{"formula": "KLi3GeO4", "sg": "P-1", "case": "(001) biaxial strain, ε = -1.5%", "xc": "PBE0@PBE", "calculated min. direct gap [eV]": 6.292}
{"formula": "rock-salt MgS", "sg": "Fm-3m", "xc": "B3LYP", "calculated min. direct gap [eV]": 5.425}